Computed values

[r2SCAN] V₉Te₅Se₃ in P1, no. 1 (remark: doubtful: it includes the strain energy of another functional's geometry): ΔH_mix relative to V₉Se₈ (P1) and V₉Te₈ (P1) = 17.57 meV atom⁻¹